First-principles data

- Al(N(CH<sub>3</sub>)<sub>2</sub>)2Cl adsorbed on Al-terminated D0₂₃-ZrAl<sub>3</sub>(110): detailed balance with unit sticking on r2SCAN+rVV10//rev-vdW-DF2 (remark: the same calculation in rev-vdW-DF2 missed its lab check on binding energies) log10 k<sub>des</sub> (s⁻¹) at 200 °C -13.3, log10 k<sub>des</sub> (s⁻¹) at 300 °C -7.5, log10 k<sub>des</sub> (s⁻¹) at 400 °C -3.5
- pristine palladium (111) substrate, Cl atom (in Cl3Si; bonded to Si; one of 2 alike) of reacted SiCl4 (split into Cl3Si (on Pd) and Cl (on Pd)), surface coverage 0.95 nm⁻²: r2SCAN+rVV10 (remark: other products may be lower) interatomic distance between bonded Cl and Si atoms 2.10 Å, height above the topmost non-hydrogen atom of the adsorbate-free surface 2.9 Å
- vacancy-compensated Y-doped Pca2₁ Hf<sub>0.25</sub>Zr<sub>0.75</sub>O<sub>2</sub>, Y on 6.25% of cation sites and vacancies on 1.56% of O sites, fully relaxed, one Zr<sub>23</sub>Hf<sub>7</sub>Y<sub>2</sub>O<sub>63</sub> SQS, uniform switching through the tetragonal P4_2/nmc structure: HSE06 on r2SCAN+rVV10 geometries calculated bandgap (at the transition state) 5.27 eV
- aqueous conversion of [Pb(C2H7O7P2)(H2O)4]⁺ (distorted pentagonal pyramidal, singlet, ligand bound by 2 phosphoryl O, protonated at alcohol O and phosphoryl O ×3) to [Pb(C2H7O7P2)(H2O)]⁺ (trigonal pyramidal, singlet, ligand bound by 2 phosphoryl O, protonated at alcohol O and phosphoryl O ×3), balanced by liquid water; ligand, in any protonation state: 1-hydroxyethane-1,1-diphosphonate: ωB97M-V/SMD//B3LYP-D4 with no outer waters (remark: not checked against measurements) standard Gibbs energy change at 25 °C -15.5 kJ mol⁻¹